{"compound": "BaSrPt2Ga2", "space_group": "P-3m1", "system": "Rb_Ba defect, 1 in 4", "method": "PBEsol", "DOS near E_F (about ±0.4 eV) [states/eV per atom]": 0.601}
{"compound": "Nb3MoN4", "space_group": "P-6m2", "method": "HSE06", "DOS near E_F (about ±0.4 eV) [states/eV per atom]": 0.250}
{"compound": "ScMnAl", "space_group": "Imma", "method": "PBEsol", "DOS near E_F (about ±0.4 eV) [states/eV per atom]": 1.056}
{"compound": "Hf3Ta2NbC6", "space_group": "P3m1", "system": "Sc_Ta defect (site 1 of 2), 1 in 6", "method": "r²SCAN", "DOS near E_F (about ±0.4 eV) [states/eV per atom]": 0.238}
{"compound": "IrNiCu4Ag", "space_group": "Cm", "method": "r²SCAN+rVV10", "DOS near E_F (about ±0.4 eV) [states/eV per atom]": 0.663}
{"compound": "hexagonal BaFeO3", "system": "Y_Ba defect (site 2 of 2), 1 in 6", "method": "N12", "DOS near E_F (about ±0.4 eV) [states/eV per atom]": 0.372, "spin polarisation in the vicinity of the Fermi level [%]": -59.99, "net μ_spin per cell [μB]": 19, "maximum spin magnetic moment on a single atom [μB]": 3.481}
{"compound": "Y6Zn5Sn", "space_group": "Immm", "method": "LDA", "DOS near E_F (about ±0.4 eV) [states/eV per atom]": 0.789}
{"compound": "Zr3S3Se2Te", "space_group": "P3m1", "system": "Sc_Zr defect (next to 6 S), 1 in 12", "method": "rVV10", "DOS near E_F (about ±0.4 eV) [states/eV per atom]": 0.220}
{"compound": "NbNi4Al5", "space_group": "P4/mmm", "method": "PBEsol", "DOS near E_F (about ±0.4 eV) [states/eV per atom]": 0.426}
{"compound": "SrGa2Al6", "space_group": "P4/mmm", "system": "neutral Va_Al defect (site 3 of 3), 36-atom cell", "method": "rMS-RPBEl", "remark": "doubtful", "DOS near E_F (about ±0.4 eV) [states/eV per atom]": 0.398}
{"compound": "SrPt2ZnIn", "space_group": "I-4m2", "system": "Hg substituting for Zn, 1 in 5", "method": "vdW-DF3-opt1", "DOS near E_F (about ±0.4 eV) [states/eV per atom]": 0.439}
{"compound": "MgSc3Ni8", "space_group": "Cm", "system": "Cu_Ni defect (site 1 of 4), 1 in 24", "method": "HSE06", "DOS near E_F (about ±0.4 eV) [states/eV per atom]": 0.487}